Simulation summary

When the (101) surface of Ga₄Ti₂Zr [I4/mmm, tetragonal] is calculated with PET-MAD, on structures that it relaxed and DFT didn't (remark: on (101), next to Ga, Ti and Zr), the energy of N2's fragments side by side by a learned potential, which relaxed the structures is -2.19 eV.